Calculated properties

CrNb$_{5}$ in Cmmm was studied in DFT-HSE06, where its volume equals 16.8 Å³ per atom.
Within WC, AgBaBiMg in F-43m is found to have a volume of 28.8 Å³ per atom.
Within DFT-PBEsol, Cu$_{3}$Ir in Pm-3m is found to have a lowest optical phonon frequency at Γ (imaginary shown as negative) of 150.7 1/cm, an e-ph coupling constant of 0.252 and an average distance an electron travels between collisions at 300 K of 8.621 nm.
CuAlSnTe4 in I-4 was studied in DFT-HSE06, where its lowest optical phonon frequency at Γ (imaginary shown as negative) equals 53.42 1/cm.